crystal	case	theory	remark	dipolar hyperfine coupling constant of ¹⁸¹Ta (T in A∥ = a_iso + 2T) [MHz]
m-zirconium oxide	defect pair of a Ta-on-Zr substitution and a Cl-on-O substitution, charge +1, spin 1/2, on the O site with 3 Zr at a mean 2.09 Å, about C1 symmetry, nucleus: Ta with 6 O at 2.03 to 2.20 Å and 1 Cl at 2.37 Å, part of the defect and with the most spin	HSE06	transition-metal guests' couplings missed their lab check; the orbital term is left out, and may be large; the isotropic part lacks core polarization; in a test radical the isotropic part was over 25% off the all-electron value	50.7